DFT results

lead indium telluride (PbIn$_2$Te$_4$) in I422, lattice parameters set to BaIn$_2$Te$_4$ values | DFT-r2SCAN | m$_e$* 0.20 m_e
In$_4$Al$_3$As$_4$P$_3$ in R3m, 6 GPa | DFT-r2SCAN | volume change -7.079 %